- diamond-cubic Ge (space group Fd-3m), substitutional bismuth dopant, defect charge of +1: DFT (r2SCAN) bismuth–germanium distance for the 4 closest germanium neighbors 2.70 Å, radial force constant k$_{r}$ between Bi and each of its 4 nearest Ge neighbours 6.3 eV/Å²